At the r2SCAN+rVV10 level, Ga-doped, O-deficient tetragonal Hf0.5Zr0.5O2 (P42/nmc) with Ga on 6.25% of cation sites and compensating vacancies on 1.56% of O sites (Hf15Zr15Ga2O63 SQS supercell, one configuration, matched to the polar phase's (111) plane at 0% biaxial strain, own lowest-energy orientation) (remark: the tetragonal cell is distorted, and is tetragonal only on average) shows a volume per cation site of 33.25 Å³ and a mean in-plane stress (positive if tensile) of 0.7 GPa.